DFT results

SevenNet-0 (machine-learned potential) run on Ba2TiSnO6 (space group Pmm2), Cl substituting for O (site 5 of 5), 1 in 24 finished: substitution energy E_sub = 2.19 eV
PBE run on Si6C5Ge (space group P1), N substituting for C (site 3 of 5), 1 in 10 finished: substitution energy E_sub = 0.09 eV